DFT results

Formula; Space group; System; Functional; Result
NiAs-type PtSb; -; (112̄0) facet, 4.2 Å film; DFT (PBE); "mean nearest-neighbor separation 2.661 Å; film thickness measured between the outermost atomic centers 2.694 Å; separation of the closest pair of atoms 2.661 Å"
Hf2ZrS6; P-31m; sheet, 2 layers; PBE+D3(BJ); "mean nearest-neighbor separation 2.541 Å; thickness excluding van der Waals radii 8.690 Å; mean interlayer distance 5.775 Å"
Mg2CdHg2S2Te3; Cm; (010) surface, 4.4 Å film; DFT (LDA); "mean nearest-neighbor separation 2.529 Å; film thickness measured between the outermost atomic centers 3.252 Å; separation of the closest pair of atoms 2.355 Å"
InGaSSe; R3m, rhombohedral; atomically thin sheet, 2 layers; PBE+D3(BJ); "mean nearest-neighbor separation 2.513 Å; thickness excluding van der Waals radii 13.13 Å; mean interlayer distance 8.087 Å"